low-density a-InGaZnO₄ (ρ = 4.75 g/cm³), Zn atom (bonded to 4 O at 1.93 to 2.05 Å), defect-free, quenched sample 1 by r2SCAN (remark: such values missed their lab check; a learned potential made the glass) -> ⁶⁷Zn C_Q -15.9 MHz, asymmetry parameter η of the electric field gradient tensor 0.64